Simulation summary

We ran r²SCAN on NbN (niobium nitride) (Fm-3m) (under a constant hydrostatic pressure of 4 GPa, in shear on (110) along [1-10], other stresses relaxed, stress and strain counted from the hydrostatic state) (remark: in r2SCAN the structure is unstable, or nearly so, even before it's strained) and found that its distance between the Nb-N neighbours that the load stretches most (at 0% shear strain) is 2.197 Å, its distance between the Nb-N neighbours that the load stretches most (at 1.4% shear strain) is 2.213 Å, its distance between the Nb-N neighbours that the load stretches most (at 3.5% shear strain) is 2.238 Å, its distance between the Nb-N neighbours that the load stretches most (at 7% shear strain) is 2.285 Å, its distance between the Nb-N neighbours that the load stretches most (at 10.5% shear strain) is 2.338 Å and its distance between the Nb-N neighbours that the load stretches most (at 14% shear strain) is 2.396 Å.